According to r2SCAN, Ru2CuAl4 in No. 139 has a cell volume per atom of 14 A^3/atom.